crystal, space group, system, theory, "mean width of the phonons, as a share of their frequency, in r2SCAN at 300 K [%]", share of the lattice thermal conductivity that is tunnelling between modes at 300 K by the Boltzmann equation in r2SCAN [%]
YSi3O, "P-3m1, No. 164", temperature: 300, Boltzmann equation in r²SCAN, 0.8, 1.48